First-principles data

LuCo(CO3)2 in R-3, rhombohedral | r2SCAN+U | mean electron mass: 1.00 electron masses